DFT results

fluorite cerium(IV) oxide, under biaxial strain of +1% in the (001) plane by PET-OMat-S+D3(BJ) (machine-learned potential) => strain energy per atom 3.110 meV atom⁻¹, average in-plane stress (tensile positive) 3.718 GPa
TaRu3 (space group I4/mmm) by PBEsol => room-temperature resistivity 16 micro-ohm cm
AgCuGa2O4 (space group P-6m2), under biaxial strain of -1.2% in the (0001) plane by GLLB-SC => calculated E_g (direct) 2.285 eV
cesium hexafluoroosmate(V) (space group R-3), -3% uniaxial deformation along [1-100] by HSE06 => maximum local spin moment 1.727 μ_B, strain energy per atom 1.010 meV atom⁻¹, uniaxial tensile stress (negative in compression) -0.573 GPa
YScIrZn (space group F-43m) by LDA => mean density of states in a window of roughly ±0.2 eV centred on E_F 0.571 states/eV per atom, Fermi velocity averaged over the Fermi surface 5.291 10⁵ m/s
vanadium tetraphosphide (space group C2/c) by LDA (remark: doubtful: it includes the strain energy of another functional's geometry) => E_f -0.4 eV per atom
RhCuTe4 (space group P2/m), +0.8% uniaxial deformation along [100] by r2SCAN => lowest zone-center optical phonon frequency (negative if imaginary) 58.85 cm⁻¹
AlB3N4 (space group P-4m2), ε = +3% along [110], all other strain components zero by GW (G0W0 from HSE06) => calculated E_g (direct) 5.191 eV
InAl6Sb7 (space group R3m) by vdW-DF3-opt1 (remark: doubtful: it includes the strain energy of another functional's geometry) => E_f -0.2 eV per atom
MoWS4 (space group P-6m2) by rVV10 => volume per atom 19 A^3/atom
CdGaBiTe2Se2 (space group C2) by PBEsol => average distance from Ga to its 2 nearest neighbors 2.535 Å
orthorhombic lanthanum lutetium oxide, -1% uniaxial deformation along [100] by PET-OMat-S (machine-learned potential) => volume per atom 15 A^3/atom
Sr3ZnAl3Si2 (space group P-62m) by HISS => calculated bandgap energy 0.0 eV
CsTaOBrCl3 (space group P1) by PBEsol => bulk modulus B 10 GPa
La3GaO (space group Pm-3m) by r2SCAN => mean density of states in a window of roughly ±0.4 eV centred on E_F 0.656 states/eV per atom
ScAgSe2 (space group P-3m1), at p = 2 GPa by GLLB-SC => calculated bandgap energy 1.4 eV
Ir3Pt (space group P4/mmm) by HSE06 => calculated bandgap energy 0.0 eV
RbH2PO3S (space group Cm) by r2SCAN50 => calculated bandgap energy 8.7 eV
AgAlSiS4 (space group I-4) by PBEsol => volume per atom 21 A^3/atom
HgAlInSe4 (space group I-4) by r2SCAN (remark: doubtful: it includes the strain energy of another functional's geometry) => energy relative to the composition-weighted average of HgIn2Se4 and HgAl2Se4 in their I-4 forms -0.949 meV atom⁻¹
VNO (space group P21/c) by PET-OMAD-S (machine-learned potential) => G_VRH 119.1 GPa, aggregate Young's modulus Y (VRH) 307.9 GPa, VRH Poisson's ratio 0.292, longitudinal wave speed c_L in a polycrystal 8.914 km s⁻¹, isotropic aggregate V_S 4.827 km s⁻¹, Debye characteristic temperature from elastic data 777.9 K
SiSSe (space group C2/m), under biaxial strain of -3% in the (001) plane by HSE06+D3 (remark: without LO-TO splitting) => highest optical phonon frequency at Γ 604 cm⁻¹
GeSi2 (space group I41/amd), at 0.5 GPa by PBEsol => lowest zone-center optical phonon frequency (negative if imaginary) 94.12 cm⁻¹, lattice thermal conductivity (κ_xx + κ_yy + κ_zz)/3 at 300 K 57.95 W/m·K, lattice thermal conductivity perpendicular to the c axis at 300 K 64.51 W/m·K, average κ_L at 300 K (isotopically pure) 66.06 W/m·K
InGaN2 (space group R-3m) by vdW-DF-C09 => volume per atom 11 A^3/atom